Computed values

compound  system  method  remark  core-level O 1s binding-energy shift (relative to its element's mean in the defect-free film) [eV]
amorphous form of InGaZnO4  O atom (of a hydroxyl; neighbours Ga at 1.87 Å (which has 5 O), In at 2.09 Å (6 O); H at 0.995 Å; 1.0 Å from the defect) at an O vacancy holding two H (charge +2; as one H on metal and a hydroxyl; the missing O was bonded to 2 In, 1 Ga and 1 Zn; nearest metals In at 2.0 Å, Zn at 2.1 Å, Ga at 2.3 Å, In at 2.8 Å and Zn at 3.2 Å)  r²SCAN ΔSCF  a learned potential made the glass; without the cell's charged background, about 0.2 eV higher per unit of positive charge  1.55